DFT results

| Crystal | Space group | Functional | Formation energy per atom [eV atom⁻¹] |
|---|---|---|---|
| Mo3Co | Pm-3n | PBEsol | 0.05 |